Computed values

Calculations on Ba4Ga6Al8SiGe (I-42m, No. 121) with GGA-PBEsol yield an excess enthalpy over a mechanical mixture of P-4m2 Ba2Ga3Al4Ge and P-4m2 Ba2Ga3Al4Si of -0.390 meV atom⁻¹.